Computed values

Task: estimate the PBEsol+SOC result for neutral v_Ge in cubic Sr3GeO5 [P-43m, no. 215] (36-atom simulation cell).
Answer: total spin moment per cell 4 μB, maximum site-projected spin moment 0.533 μB and largest single-atom μ_orb (magnitude) 0.002 μB

Task: estimate the DFT (PBEsol) result for Ru_Ga in rhombohedral GaS [R-3m, no. 166] (1/14 substitution).
Answer: total spin moment per cell 1 μB and maximum site-projected spin moment 0.699 μB

Task: estimate the HSEsol result for Ta_Nb (site 3 of 3) in a sheet of Nb3ReSe8 (1/9 substitution).
Answer: total spin moment per cell 0.000 μB and maximum site-projected spin moment 0.373 μB

Task: estimate the r2SCAN+rVV10 result for Se substituting for Br in PtBr2I2 [C2/m] (1 in 10).
Answer: total spin moment per cell 1 μB and maximum site-projected spin moment 0.578 μB

Task: estimate the DFT-LDA result for a neutral Cl-on-Br antisite in Rb2MnCl5Br [I4mm] (36-atom cell).
Answer: total spin moment per cell 12 μB and maximum site-projected spin moment 2.807 μB

Q: What does r2SCAN+D3(BJ) give for Se_I in tetragonal Cs2CaCl2I2 [I4/mmm, no. 139] (1/10 substitution)?
A: The total spin moment per cell is 1 μB and the maximum site-projected spin moment is 0.718 μB.

Task: estimate the HSE06 hybrid DFT result for neutral Hf_Mn in cubic MnHfF6 [Fm-3m, no. 225] (32-atom simulation cell).
Answer: total spin moment per cell 17 μB and maximum site-projected spin moment 4.664 μB

Q: What does DSH give for Ag_Zn in monoclinic ordered Rb2Cd0.5Zn0.5Sn [C2/m, no. 12] (1/4 substitution) (remark: doubtful)?
A: The total spin moment per cell is 1 μB.

Q: What does DFT (PBEsol) give for Ag_Ca (site 3 of 3) in wollastonite-type CaGeO3 (1/6 substitution)?
A: The total spin moment per cell is 1 μB and the maximum site-projected spin moment is 0.439 μB.

Q: What does mBJ give for neutral H_i in orthorhombic BaO8Cl2 [Fddd, no. 70] (44-atom simulation cell)?
A: The total spin moment per cell is 1 μB and the maximum site-projected spin moment is 0.655 μB.

Task: estimate the LAK result for N_O (site 4 of 4) in orthorhombic BaPbHf2O6 [Pmm2, no. 25] (16.7% N doping).
Answer: total spin moment per cell 1 μB and maximum site-projected spin moment 0.590 μB

Q: What does BLYP+D3(BJ) give for Sr_K in triclinic K2B2S7 [P-1, no. 2] (1/8 substitution)?
A: The total spin moment per cell is 1 μB and the maximum site-projected spin moment is 0.424 μB.